Calculated properties

compound, symmetry, theory, valence-band separation Ev1 − Ev2 [eV]
Ag₂LaSbSe₄, Imma, r2SCAN+rVV10, 0.00
ZnLi₄SeO₆, C2, DFT-r2SCAN, 0.05
rock-salt cesium chloride, Fm3̄m, r2SCAN+rVV10, 0.00
aluminum nitride (AlN), P4₂/mnm, DFT-r2SCAN, 0.06
C₁₅H₈Br₂N₂, P1̄, r2SCAN+rVV10, 0.30
yttrium disulfide (YS₂), P2₁/c, DFT-r2SCAN, 0.00
tantalum tungsten oxide Ta₂W₂O₁₁, C2, DFT-r2SCAN, 0.10
Er2MoO6, C2/c, DFT-r2SCAN, 0.31
C₁₄H₂₀N₂O₄, C2/c, r2SCAN+rVV10, 0.00
cesium silver tin chloride CsAgSnCl₆, P312, r2SCAN+rVV10, 0.00
CaAlTaO5, C2/c, DFT-r2SCAN, 0.11
C₁₁H₁₁BrN₂O₂S, P1̄, r2SCAN+rVV10, 0.10
ordered Cd₀.₅Zn₀.₅Te, P3m1, r2SCAN+rVV10, 0.00
RbAgZnSe2, Cmme, r2SCAN+rVV10, 0.39
cesium thallium calcium chloride Cs₂Tl₂CaCl₆, C2/m, r2SCAN+rVV10, 0.22
RbSbP₂O₈, P3̄, DFT-r2SCAN, 0.00